Simulation summary

compound  system  functional  remark  excess energy over the rutile-type (P42/mnm) bulk crystal [meV per cation]  energy of the bulk counterpart above bulk rutile (P42/mnm) [meV per cation]
unsupported orthorhombic TiO2(110) film (α-PbO2 type, Pbcn, 4 cation layers)  indexed with a = 4.5 Å, b = 5.5 Å, c = 4.9 Å, no adsorbates  one-shot HSE06 on r2SCAN+rVV10 orbitals and geometries  not checked against measurements; these methods wrongly put other TiO2 phases below rutile  263.1  -8.7